Simulation summary

an N dangling bond (backed by two Si) with added H near the interface of Si3N4 on the polar faces of GaN, 3.4 Å into the amorphous Si3N4 from interface 2, the N face, (000-1), of GaN against Si3N4; hybrid DFT (HSE06) (remark: one site in one model; a lower structure may be missing; not checked against measurements); binding energy (positive if bound) relative to a free H atom (Fermi level at mid-gap of GaN): 4.42 eV; binding energy (positive if bound) relative to a free H atom (Fermi level at the CBM of GaN): 2.91 eV
B on Si's site with added H near the interface of SiO2 on Si(001), 0.6 Å into the Si from interface 1; hybrid DFT (HSE06) (remark: one site in one model; not checked against measurements); binding energy (positive if bound) relative to a free H atom (charge +1 before and after): 2.03 eV; binding energy (positive if bound) relative to a free H atom (charge 0 before and after): 3.22 eV; binding energy (positive if bound) relative to a free H atom (charge -1 before and after): 0.60 eV; binding energy (positive if bound) relative to a free H atom (Fermi level at the VBM of Si): 3.22 eV; binding energy (positive if bound) relative to a free H atom (Fermi level at mid-gap of Si): 3.22 eV; binding energy (positive if bound) relative to a free H atom (Fermi level at the CBM of Si): 2.73 eV
C on N's site with added H near the interface of SiO2 on the polar faces of GaN, 3.9 Å into the GaN from interface 1, the Ga face, (0001), of GaN against SiO2; DFT (r2SCAN) (remark: one site in one model; not checked against measurements); binding energy (positive if bound) relative to a free H atom (charge +1 before and after): 3.19 eV; binding energy (positive if bound) relative to a free H atom (charge 0 before and after): 3.25 eV; binding energy (positive if bound) relative to a free H atom (Fermi level at the VBM of GaN): 3.25 eV; binding energy (positive if bound) relative to a free H atom (Fermi level at mid-gap of GaN): 2.55 eV; binding energy (positive if bound) relative to a free H atom (Fermi level at the CBM of GaN): 1.37 eV
La on Si's site with added H near the interface of nitrided SiO2 on the polar faces of 4H-SiC, 2.9 Å into the 4H-SiC from interface 1, the Si face, (0001), of 4H-SiC against nitrided SiO2; HISS (remark: one site in one model; a broken-symmetry spin state; not checked against measurements); binding energy (positive if bound) relative to a free H atom (charge +2 before and after): 1.88 eV; binding energy (positive if bound) relative to a free H atom (Fermi level at the VBM of 4H-SiC): 1.88 eV
C on Ga's site with added H near the interface of Al2O3 on cation-terminated In0.5Ga0.5As(001), 2.9 Å into the In0.5Ga0.5As from interface 1, the upper cation-terminated (001) face of In0.5Ga0.5As against Al2O3; hybrid DFT (HSE06) (remark: one site in one model; includes a wider rearrangement of the stack; the defect moves or rebonds away from this site; not checked against measurements); binding energy (positive if bound) relative to a free H atom (charge 0 before and after): 3.94 eV; binding energy (positive if bound) relative to a free H atom (charge -1 before and after): 2.88 eV; binding energy (positive if bound) relative to a free H atom (Fermi level at the VBM of In0.5Ga0.5As): 3.31 eV; binding energy (positive if bound) relative to a free H atom (Fermi level at mid-gap of In0.5Ga0.5As): 3.29 eV; binding energy (positive if bound) relative to a free H atom (Fermi level at the CBM of In0.5Ga0.5As): 3.55 eV
dangling bond on a Si atom bonded to three N, with H added, near the interface of Si3N4 on the polar orientations of Al0.25Ga0.75N, 5.1 Å into the amorphous Si3N4 from interface 2, the N face, (000-1), of Al0.25Ga0.75N against Si3N4; HISS (remark: one site in one model; a lower structure may be missing; a form with H as a separate proton is probably lower; not checked against measurements); binding energy (positive if bound) relative to a free H atom (charge 0 before and after): 4.10 eV; binding energy (positive if bound) relative to a free H atom (Fermi level at the VBM of Al0.25Ga0.75N): 1.89 eV
(V_O + H) near the interface of amorphous SiO2 with overlying orthorhombic Hf0.5Zr0.5O2(100), 1.8 Å into the orthorhombic Hf0.5Zr0.5O2 from interface 2; hybrid DFT (HSE06) (remark: one site in one model; not checked against measurements); binding energy (positive if bound) relative to a free H atom (charge +1 before and after): 3.62 eV; binding energy (positive if bound) relative to a free H atom (charge 0 before and after): 2.78 eV; binding energy (positive if bound) relative to a free H atom (charge -1 before and after): 2.98 eV; binding energy (positive if bound) relative to a free H atom (Fermi level at the CBM of orthorhombic Hf0.5Zr0.5O2): 2.32 eV
missing Al atom with H added, near the boundary of amorphous Al2O3 on amorphous InGaZnO4, 1.8 Å into the amorphous Al2O3 from interface 1; hybrid DFT (HSE06) (remark: one site in one model; the passivant doesn't stay bonded at the defect; its depth differs with its charge; not checked against measurements); binding energy (positive if bound) relative to a free H atom (charge 0 before and after): 5.72 eV; binding energy (positive if bound) relative to a free H atom (Fermi level at the VBM of amorphous InGaZnO4): 5.72 eV